Computed values

* Ba3HfTi2O9 (P-3m1, trigonal), point defect Ga_Ti, 1 in every 6 substituted: PBEsol maximum spin magnetic moment on a single atom 0.049 μB